Calculated properties

formula, symmetry, case, theory, result
Rb₄AgH₅, R-3m, in the Rb₄KH₅ lattice, HSE06, "theoretical direct gap E_g,dir 2.450 eV"
GeHfN₂O, Cm, -, r²SCAN, mean distance between the hafnium site and the 4 closest atoms 1.999 Å